When Br migration by the interstitial mechanism in Ti2N [P42/mnm] (at the highest saddle for diffusion in three dimensions, Br next to 6 Ti and 3 N, host N displaced off the lattice sites) is calculated with DFT-r2SCAN, the shortest Br-Ti distance is 2.29 Å, the shortest Br-N distance is 2.70 Å, the distance of Br from the nearest ideal Ti site (an occupied one) is 1.73 Å and the distance of Br from the nearest vacated N site is 2.2 Å.